Task: estimate the r²SCAN+rVV10 result for triclinic C15H15I2NO4S2 (P-1).
Answer: avg. Bader vol. (C) 8.4 Å³, avg. Bader vol. (H) 6.3 Å³, avg. Bader vol. (O) 14.4 Å³, avg. Bader vol. (N) 10.2 Å³, avg. Bader vol. (S) 25.4 Å³ and avg. Bader vol. (I) 44.9 Å³

Q: What does r2SCAN give for monoclinic Zn11MgSr (C2/m)?
A: The avg. Bader vol. (Sr) is 18.4 Å³, the avg. Bader vol. (Mg) is 6.0 Å³ and the avg. Bader vol. (Zn) is 17.3 Å³.